First-principles data

Crystal	Space group	Case	Method	Result	lab value
Rb4LiSc2CuP4	P-42m	-	HSE06 hybrid DFT	theoretical VBM–CBM gap 2.06 eV	-
Sc$_9$K$_2$RbTe$_{12}$	P-31m	-	r2SCAN+rVV10	formation energy per atom -1.42 eV/atom	-
Ag2Pd2O7	Fd-3m	-	DFT (PBEsol)	magnetic moment 0.00 Bohr magnetons per atom	-
calcite-type SrCO$_3$	-	-	HSE06 hybrid DFT	formation energy per atom -2.34 eV/atom	SrCO3 (strontianite, Pnma): formation enthalpy = -1218 kJ/mol (298 K)
Bi$_8$Pb$_4$TlNi$_4$	Pm	-	r2SCAN meta-GGA	bulk modulus K 18 GPa	-
x-Ca$_2$SiO$_4$	-	-	r2SCAN meta-GGA	crystal elongation from the Wulff construction 1.07; Wulff shape flatness 1.1; fractional area of the dominant set of symmetry-equivalent faces on the Wulff polyhedron 25 %; average surface energy of the equilibrium crystal shape 1.02 J/m²; energy of formation for a particle 5 nanometres in size -3.195 eV/atom; equilibrium morphology sphericity 0.93	-
CaZr3ON3	Pm-3m	-	r2SCAN meta-GGA	atomic volume 12.4 Å3/atom	-
Co$_2$ZrLuSi$_2$(100) surface	P2$_1$/m	without spin polarization	DFT (PBEsol)	surface energy γ 1.99 J/m²	-
Sc$_2$CuCsSe$_4$(001) surface	Cmcm	-	r2SCAN+rVV10	surface energy γ 0.53 J/m²	-
V$_4$CrFe$_3$O$_{16}$	C2	-	r2SCAN+U	bulk modulus K 151 GPa	-
CdBaSiTe$_4$	Ama2	Cd vacancy	the study of a defect (r2SCAN+rVV10, against HSE06's band edges, with one trapped carrier's self-interaction removed)	formation energy of the defect with the Fermi level at mid-gap, under growth conditions that favour it 1.39 eV	-
NiSi$_2$	Fm-3m	-	r2SCAN meta-GGA	formation energy per atom -0.35 eV/atom	formation enthalpy = -20.7 kcal/mol (CaF2 type)